Simulation summary

| Compound | Case | Theory | Result |
|---|---|---|---|
| Ni(CH2CHCH2) adsorbed on Ni/Si-terminated NiSi(111) precovered with 13.0 Si per nm² | 1.16 nm² cell | rev-vdW-DF2 | shortest adsorbate-to-substrate Ni–Si bond distance 2.30 angstrom; minimum Ni(ads)-Ni(surf) bond distance 2.71 angstrom; shortest adsorbate-to-substrate C–Si bond distance 1.95 angstrom; longest C-H bond length in the adsorbate 1.10 angstrom; maximum C-C bond length within the adsorbate 1.49 angstrom; nickel–carbon bond length in the adsorbate 2.16 angstrom |
| Ni(CH3CH(CH3)NC(CH2)NCH(CH3)CH3)(iPr-amd) adsorbed on Si-terminated NiSi2(111) | iPr-amd: N,N'-diisopropylacetamidinate | rev-vdW-DF2 | shortest adsorbate-to-substrate Ni–Si bond distance 2.21 angstrom; minimum Ni(ads)-Ni(surf) bond distance 2.44 angstrom; shortest adsorbate-to-substrate C–Si bond distance 2.10 angstrom; shortest adsorbate-to-substrate N–Si bond distance 1.83 angstrom; maximum C-C bond length within the adsorbate 1.53 angstrom; longest C-N bond length in the adsorbate 1.51 angstrom |
| Ni(iPr-amd) adsorbed on Ni-terminated δ-Ni2Si(100) (axes b < a < c) | iPr-amd: N,N'-diisopropylacetamidinate | rev-vdW-DF2 | shortest adsorbate-to-substrate Ni–Si bond distance 2.31 angstrom; minimum Ni(ads)-Ni(surf) bond distance 2.39 angstrom; shortest adsorbate-to-substrate N–Si bond distance 1.93 angstrom; shortest adsorbate-to-substrate N–Ni bond distance 2.04 angstrom; maximum C-C bond length within the adsorbate 1.54 angstrom; nickel–nitrogen bond length in the adsorbate 1.93 angstrom |